Calculations on gaseous SiCl(NMe2) (name: chloro(dimethylamido)silicon) with G0W0@ωB97X-D3(BJ)//ωB97X-D3(BJ) (remark: not checked against measurements) yield an EB of occupied level 12 (numbered from the HOMO, degenerate levels grouped) of 21.3 eV, an EB of occupied level 13 (numbered from the HOMO, degenerate levels grouped) of 23.5 eV, an EB of occupied level 14 (numbered from the HOMO, degenerate levels grouped) of 24.7 eV and an EB of occupied level 15 (numbered from the HOMO, degenerate levels grouped) of 28.3 eV.